First-principles data

cubic Br2 Ca1 [Fm-3m, no. 225] by GGA-PBEsol -> VRH Poisson's ratio 0.365